DFT-HSE06 run on rhombohedral PbSnSeTe (R3m), [0001] axis strained by -3.6%, remaining dimensions unchanged finished: calculated minimum direct energy gap = 0.350 eV
PBE+U run on tetragonal Ti2ZrPb3O9 (P4mm), under biaxial strain of +1.5% in the (001) plane finished: calculated minimum direct energy gap = 2.947 eV
PBE+D3(BJ) run on monoclinic In8Te3Se3S2 (Pm) finished: calculated minimum direct energy gap = 0.265 eV
DFT (LDA) run on monoclinic GeSiN2O (Cc), under biaxial strain of +3% in the (010) plane finished: calculated minimum direct energy gap = 3.381 eV
HSE06@PBE run on BaHfS3 (P3m1) finished: calculated minimum direct energy gap = 2.638 eV
rVV10 run on rhombohedral Al4GaSb5 (R3m) finished: calculated minimum direct energy gap = 0.582 eV [lab value: Al0.8Ga0.2Sb (alloy, F-43m): band gap 1.49 eV (300 K, cast ingot, p-type 8.6e17 to 2.8e18 cm-3, optical)]
HSE06@PBE run on In3GaSe2S2 (P3m1), -3% biaxial strain in the (0001) plane finished: calculated minimum direct energy gap = 1.834 eV
GLLB-SC run on cubic barium metastannate, under uniaxial strain of +0.5% in the [111] direction finished: calculated minimum direct energy gap = 3.230 eV [lab value: unstrained BaSnO3 (Pm-3m): smallest direct gap 3.5 eV (single crystal, onset of direct absorption, approximate, ellipsometry)]